Simulation summary

* Al₄Ag₄Sc₃ (Immm), (114) slab: DFT (r2SCAN) surface energy 1.24 J/m²